Simulation summary

Compound & Symmetry & Functional & Cell volume per atom [Å³ per atom] \\
\hline
titanium vanadium oxide (Ti3VO8) & C222 & DFT-PBEsol & 11.2 \\